Computed values

When tetrakis(dimethylamido)hafnium adsorbed on a full inhibitor layer of 2,2,6,6-tetramethyl-3,5-heptanedione (enol) (bound by Hthd → C11H19O2* + ½ H2; 1.3 per nm²) on clean W(110) surface (slab cell with a surface area of 1.48 nm²) is calculated with r²SCAN+rVV10 (remark: not checked against measurements), the non-dissociative adsorption energy (negative if bound) is -0.93 eV. We ran r²SCAN+rVV10 on tetrakis(dimethylamido)hafnium adsorbed on a full inhibitor layer of trimethoxy(propyl)silane (bound by Si(nPr)(OMe)3 → SiC5H13O2* + CH3O*; 1.7 per nm²), less one molecule per cell, on bare (100) face of TiN (slab cell with a surface area of 1.78 nm²) (remark: not checked against measurements; its electronic state is in doubt) and found that its non-dissociative adsorption energy (negative if bound) is -1.10 eV. When (1-ethyl-1,4-cyclohexadiene)(ethylbenzene)ruthenium adsorbed on a full inhibitor layer of acetic acid (bound by AcOH → C2H3O2* + ½ H2; 7.6 per nm²), less one molecule per cell, on bare Ru(0001) (1.57 nm² cell) is calculated with rev-vdW-DF2//r²SCAN+rVV10 (remark: not checked against measurements), the non-dissociative adsorption energy (negative if bound) is -0.52 eV. When MoO2Cl2 adsorbed on a full inhibitor layer of (dimethylamino)trimethylsilane (bound by SiMe3(NMe2) + H* → SiC3H9* + C2H7N; 2.8 per nm²) on amorphous SiO2 with 4.1 OH/nm² (slab cell with a surface area of 1.45 nm²) is calculated with rev-vdW-DF2//r²SCAN+rVV10 (remark: not checked against measurements; one patch of a glass that a learned potential made; the slab has a lower form), the non-dissociative adsorption energy (negative if bound) is -0.37 eV. We ran rev-vdW-DF2//r²SCAN+rVV10 on tricarbonyl(cycloheptatriene)molybdenum adsorbed on a full inhibitor layer of acetic acid (bound by AcOH + NH2* → C2H3O2* + NH3; 4.3 per nm²), less one molecule per cell, on amorphous Si3N4, surface groups: 4.3 NH2/nm² + 4.3 NH/nm² (slab cell with a surface area of 1.16 nm²) (remark: not checked against measurements; one patch of a glass that a learned potential made; the slab has a lower form) and found that its non-dissociative adsorption energy (negative if bound) is -0.74 eV. When benzenethiol adsorbed on clean Mo(110) surface (slab cell with a surface area of 1.12 nm²) is calculated with r²SCAN+rVV10, the non-dissociative adsorption energy (negative if bound) is -3.80 eV. When BCl3 adsorbed on Ge(100) (2×1) reconstructed surface with every dimer atom capped by one H (slab cell with a surface area of 1.28 nm²) is calculated with ωB97M-V//r²SCAN+rVV10 (remark: not checked against measurements), the non-dissociative adsorption energy (negative if bound) is -0.24 eV. When tricarbonyl(trimethylenemethane)ruthenium adsorbed on a full inhibitor layer of ethanol (bound by EtOH + OH* → C2H5O* + H2O; 5.4 per nm²), less one molecule per cell, on amorphous Al2O3 with 7.2 OH per nm² (1.11 nm² cell) is calculated with r²SCAN+rVV10 (remark: not checked against measurements; one patch of a glass that a learned potential made; the slab has a lower form), the non-dissociative adsorption energy (negative if bound) is -0.75 eV. We ran r²SCAN+rVV10 on H2O adsorbed on a full inhibitor layer of 3-hexyne (bound by hexyne + H* → C6H11*; 2.5 per nm²) on amorphous HfO2 with 6.7 OH/nm² (slab cell with a surface area of 1.19 nm²) (remark: this method missed its lab check on layers' densities and losses; one patch of a glass that a learned potential made) and found that its non-dissociative adsorption energy (negative if bound) is -1.03 eV. When AlCl3 adsorbed on clean Cu(111) surface (slab cell with a surface area of 0.88 nm²) is calculated with optB88-vdW//r²SCAN+rVV10 (remark: not checked against measurements), the non-dissociative adsorption energy (negative if bound) is -1.27 eV. When MoO2Cl2 adsorbed on a full inhibitor layer of bis(dimethylamino)dimethylsilane (bound by SiMe2(NMe2)2 + H* → SiC4H12N* + C2H7N; 3.1 per nm²), less one molecule per cell, on amorphous Ta2O5 with 4.7 OH/nm² (slab cell with a surface area of 1.27 nm²) is calculated with rev-vdW-DF2//r²SCAN+rVV10 (remark: not checked against measurements; a better pose may have been missed; one patch of a glass that a learned potential made; the slab has a lower form), the non-dissociative adsorption energy (negative if bound) is -0.40 eV. When HfCl4 adsorbed on a full inhibitor layer of butanethiol (bound by BuSH + OH* → C4H9S* + H2O; 3.0 per nm²), less one molecule per cell, on hydroxylated monoclinic ZrO2(-111) facet bearing 4.5 bridging OH groups per square nanometer (slab cell with a surface area of 1.33 nm²) is calculated with HSE06-D3(BJ)//r²SCAN+rVV10 (remark: not checked against measurements), the non-dissociative adsorption energy (negative if bound) is -3.19 eV. When (dimethylamino)trimethylsilane adsorbed on Cu2O(100) with 5.6 bridging OH per nm² (a model of copper's native oxide) (1.43 nm² cell) is calculated with rev-vdW-DF2//r²SCAN+rVV10 (remark: not checked against measurements), the non-dissociative adsorption energy (negative if bound) is -0.84 eV. We ran rev-vdW-DF2//r²SCAN+rVV10 on aniline adsorbed on native-oxide model for ruthenium consisting of a disordered RuO2 layer on Ru(0001) with 3.8 OH per square nanometre (slab cell with a surface area of 1.57 nm²) (remark: not checked against measurements; its electronic state is in doubt; one patch of a glass that a learned potential made) and found that its non-dissociative adsorption energy (negative if bound) is -1.52 eV.